Q: What does r2SCAN ΔSCF on r2SCAN+rVV10 geometries give for a surface O atom (bonded to Ir, and to W of the adsorbate; 0.8 Å above the adsorbate-free surface's top heavy atom) beside intact adsorbed WF6 on Ir(111) surface with a 1/4 ML (2×2) oxygen overlayer in fcc hollow sites (adsorbate coverage of 0.98 per nm²) (remark: its lab check passed, but had no case like this; partly dissociated, with a bond stretched by over 18%; a bond of the surface opens)?
A: The O 1s XPS peak position on a Fermi-referenced binding-energy scale calibrated with one measured line is 530.19 eV.

Task: estimate the DFT-LDA result for non-polar orthorhombic (Pbcn) HfO2 (clamped to the polar phase's (001) plane at +1% biaxial strain, in its own lowest orientation) (remark: not checked against measurements).
Answer: short lattice constant of the pseudocubic cell 5.027 Å, intermediate pseudocubic lattice parameter 5.234 Å and largest pseudocubic lattice parameter 5.514 Å